DFT results

HSE run on MgO (space group Fm-3m), Hf on Mg's site, net spin 0 μB at charge +2 and 1 μB at charge +1 (remark: from an extrapolated curve; such values missed their lab check) finished: relaxation energy (charge +1, from the geometry of charge +2) = 1.29 eV, Huang Rhys factor (charge +1, from the geometry of charge +2) = 16
HSE run on tetragonal rutile tin dioxide, Si substitutional on Sn (Si_Sn), total magnetic moment 1 μB for q = +1 and 0 μB for q = 0 (remark: from an extrapolated curve; such values missed their lab check) finished: relaxation energy (charge +1, from the geometry of charge 0) = 1.12 eV, Huang Rhys factor (charge +1, from the geometry of charge 0) = 34
HSE run on GaN (gallium nitride), vacancy–B defect pair (V_N–B_Ga), M_tot = 1 μ_B at q = +2, M_tot = 0 μ_B at q = +1, metastable state at q = +1 (remark: one charge is never the lowest (negative U); such values missed their lab check) finished: relaxation energy (charge +2, from the geometry of charge +1) = 0.92 eV, Huang Rhys factor (charge +2, from the geometry of charge +1) = 39, effective phonon energy (charge +2, along the +2/+1 configuration coordinate) = 21 meV, relaxation energy (charge +1, from the geometry of charge +2) = 1.03 eV, Huang Rhys factor (charge +1, from the geometry of charge +2) = 38, effective phonon energy (charge +1, along the +2/+1 configuration coordinate) = 25 meV
HISS run on bixbyite indium oxide (space group Ia-3), H–N defect pair (Hᵢ–N_O), M_tot = 0 μ_B at q = +2, M_tot = 1 μ_B at q = +1, metastable state at q = +2 (remark: one charge is never the lowest (negative U); a lower electronic state was found; from an extrapolated curve; such values missed their lab check) finished: relaxation energy (charge +1, from the geometry of charge +2) = 4.28 eV
r²SCAN run on 4H-silicon carbide (space group P6₃mc), C–S defect pair (Cᵢ–S_C), hexagonal C site, spin moment 1 μB in charge state +1 and 0 μB in charge state 0, metastable in charge state 0 (remark: such values missed their lab check) finished: relaxation energy (charge +1, from the geometry of charge 0) = 0.54 eV, Huang Rhys factor (charge +1, from the geometry of charge 0) = 14, effective phonon energy (charge +1, along the +1/0 configuration coordinate) = 34 meV, relaxation energy (charge 0, from the geometry of charge +1) = 0.48 eV, Huang Rhys factor (charge 0, from the geometry of charge +1) = 9.4, effective phonon energy (charge 0, along the +1/0 configuration coordinate) = 44 meV
r²SCAN run on α-quartz SiO2 (space group P3221), Hf on Si's site next to interstitial F, net spin 0 μB at charge +1 and 1 μB at charge 0, in a metastable form at charge +1 (remark: the same atoms are lower as another defect; one charge would lose its carrier to a band; from an extrapolated curve; such values missed their lab check) finished: relaxation energy (charge +1, from the geometry of charge 0) = 0.90 eV
HSE run on α-quartz germanium dioxide, Ti substitutional on Ge (Ti_Ge), total magnetic moment 1 μB for q = +1 and 0 μB for q = 0 (remark: the same atoms are lower as another defect; from an extrapolated curve; such values missed their lab check) finished: relaxation energy (charge +1, from the geometry of charge 0) = 1.05 eV, Huang Rhys factor (charge +1, from the geometry of charge 0) = 28
DD-r2SCAN run on ZnO (zinc oxide), H–vacancy defect pair (Hᵢ–V_Zn), total magnetic moment 2 μB for q = +1 and 1 μB for q = 0 (remark: such values missed their lab check) finished: relaxation energy (charge +1, from the geometry of charge 0) = 0.74 eV, Huang Rhys factor (charge +1, from the geometry of charge 0) = 25, effective phonon energy (charge +1, along the +1/0 configuration coordinate) = 24 meV, relaxation energy (charge 0, from the geometry of charge +1) = 0.99 eV, Huang Rhys factor (charge 0, from the geometry of charge +1) = 32, effective phonon energy (charge 0, along the +1/0 configuration coordinate) = 27 meV
HISS run on beta-silicon nitride (space group P6₃/m), Si–Mg defect pair (Si_N–Mg_Si), at the N site with 3 Si neighbors (average distance 1.74 Å), spin moment 1 μB in the +2 charge state and 0 μB in the +1 charge state, with the +1 charge state in a metastable structure (remark: it has rearranged away from the named sites; a lower electronic state was found; such values missed their lab check) finished: relaxation energy (charge +2, from the geometry of charge +1) = 0.99 eV, Huang Rhys factor (charge +2, from the geometry of charge +1) = 26, effective phonon energy (charge +2, along the +2/+1 configuration coordinate) = 32 meV, relaxation energy (charge +1, from the geometry of charge +2) = 0.96 eV, Huang Rhys factor (charge +1, from the geometry of charge +2) = 21, effective phonon energy (charge +1, along the +2/+1 configuration coordinate) = 38 meV
r²SCAN run on tetragonal SrTiO3 (space group I4/mcm), Cr on Ti's site, net spin 2 μB at charge 0 and 3 μB at charge -1 (remark: depends on the cell's size; may include a distortion of the host itself; such values missed their lab check) finished: relaxation energy (charge 0, from the geometry of charge -1) = 0.83 eV, Huang Rhys factor (charge 0, from the geometry of charge -1) = 22, effective phonon energy (charge 0, along the 0/-1 configuration coordinate) = 28 meV, relaxation energy (charge -1, from the geometry of charge 0) = 0.93 eV, Huang Rhys factor (charge -1, from the geometry of charge 0) = 24, effective phonon energy (charge -1, along the 0/-1 configuration coordinate) = 30 meV
HSE run on ordered Hf₀.₅Zr₀.₅O₂ (space group Pc), Si substitutional on Hf (Si_Hf), total magnetic moment 1 μB for q = -1 and 0 μB for q = -2 (remark: such values missed their lab check) finished: relaxation energy (charge -1, from the geometry of charge -2) = 1.34 eV, Huang Rhys factor (charge -1, from the geometry of charge -2) = 29, effective phonon energy (charge -1, along the -1/-2 configuration coordinate) = 42 meV, relaxation energy (charge -2, from the geometry of charge -1) = 1.01 eV, Huang Rhys factor (charge -2, from the geometry of charge -1) = 23, effective phonon energy (charge -2, along the -1/-2 configuration coordinate) = 37 meV
HSE run on rutile TiO2 (space group P42/mnm), vacancy of Ti, net spin 2 μB at charge 0 and 1 μB at charge -1 (remark: one charge is never the lowest (negative U); depends on the cell's size; from an extrapolated curve; such values missed their lab check) finished: relaxation energy (charge 0, from the geometry of charge -1) = 1.62 eV
HSE run on monoclinic hafnium oxide, Si–Nb defect pair (Si_Hf–Nb_Hf), total magnetic moment 0 μB for q = +1 and 1 μB for q = 0 (remark: such values missed their lab check) finished: relaxation energy (charge +1, from the geometry of charge 0) = 0.92 eV, Huang Rhys factor (charge +1, from the geometry of charge 0) = 16, effective phonon energy (charge +1, along the +1/0 configuration coordinate) = 53 meV, relaxation energy (charge 0, from the geometry of charge +1) = 0.91 eV, Huang Rhys factor (charge 0, from the geometry of charge +1) = 16, effective phonon energy (charge 0, along the +1/0 configuration coordinate) = 51 meV
HSE run on Ge (germanium), In–Ga defect pair (In_Ge–Ga_Ge), total magnetic moment 1 μB for q = -1 and 0 μB for q = -2 (remark: the pair isn't bound at some charges; from an extrapolated curve; such values missed their lab check) finished: relaxation energy (charge -1, from the geometry of charge -2) = 0.14 eV, Huang Rhys factor (charge -1, from the geometry of charge -2) = 9.0
HISS run on hafnon (hafnium silicate), La substitutional on Hf (La_Hf), total magnetic moment 2 μB for q = +1 and 1 μB for q = 0 (remark: such values missed their lab check) finished: relaxation energy (charge +1, from the geometry of charge 0) = 1.04 eV, Huang Rhys factor (charge +1, from the geometry of charge 0) = 29, effective phonon energy (charge +1, along the +1/0 configuration coordinate) = 28 meV, relaxation energy (charge 0, from the geometry of charge +1) = 1.83 eV, Huang Rhys factor (charge 0, from the geometry of charge +1) = 52, effective phonon energy (charge 0, along the +1/0 configuration coordinate) = 31 meV
HISS run on corundum (alumina), Al self-interstitial (Alᵢ), total magnetic moment 1 μB for q = +2 and 0 μB for q = +1 (remark: one charge is never the lowest (negative U); such values missed their lab check) finished: relaxation energy (charge +2, from the geometry of charge +1) = 2.04 eV, Huang Rhys factor (charge +2, from the geometry of charge +1) = 29, effective phonon energy (charge +2, along the +2/+1 configuration coordinate) = 64 meV, relaxation energy (charge +1, from the geometry of charge +2) = 2.06 eV, Huang Rhys factor (charge +1, from the geometry of charge +2) = 30, effective phonon energy (charge +1, along the +2/+1 configuration coordinate) = 64 meV